DFT results

Within LAK on r2SCAN geometries, an O atom (bonded to 1 In, 1 Ga and 1 Zn at 1.83 to 2.14 Å) in a-InGaZnO$_{4}$ (low density, 5.53 g/cc) (defect-free, quenched sample 1) (remark: such values missed their lab check; a learned potential made the glass) is found to have an oxygen-17 quadrupolar coupling C_Q of -3.70 MHz.

Within DFT-r2SCAN, an O atom (bonded to 3 Ga; to 4 Ga without the defect; 1.72 Å from the defect) at an O vacancy (charge +2; the missing O was bonded to 3 Ga; nearest metals Ga at 2.1 Å, Ga at 2.1 Å, Ga at 2.3 Å, Ga at 2.7 Å and Ga at 3.1 Å) in Ga$_{2}$O$_{3}$ in the amorphous phase (remark: such values missed their lab check; a learned potential made the glass) is found to have an oxygen-17 quadrupolar coupling C_Q of 5.45 MHz and a quadrupole asymmetry parameter η of 0.24.

Within r2SCAN with semicore states, an O atom (bonded to 3 In and 1 Zn at 2.05 to 2.26 Å) in amorphous In-Ga-Zn oxide (In:Ga:Zn = 4:2:3) (defect-free, quenched sample 1) (remark: such values missed their lab check; a learned potential made the glass) is found to have an oxygen-17 quadrupolar coupling C_Q of -2.37 MHz.

An O atom (bonded to 1 In, 1 Ga and 2 Zn; 3.42 Å from the defect) at interstitial H (charge +1; as a hydroxyl; nearest metals Zn at 2.3 Å, Ga at 2.4 Å, Ga at 2.7 Å, Zn at 2.8 Å and Zn at 3.2 Å) in amorphous indium gallium zinc oxide with an atomic ratio of In:Ga:Zn = 1:1:4 was studied in HSE06 on r2SCAN geometries (remark: such values missed their lab check; a learned potential made the glass; includes a lasting rearrangement of the glass), where its oxygen-17 quadrupolar coupling C_Q equals -2.18 MHz.